We ran PBEsol+D3(BJ) on As3Sb (Pm, monoclinic) (-0.8% uniaxial strain along [001]) and found that its calculated band gap is 0.00 eV.